crystal  space group  theory  computed bandgap [eV]
tetragonal CaWMnP₂  I-4m2  DFT (LDA)  0.00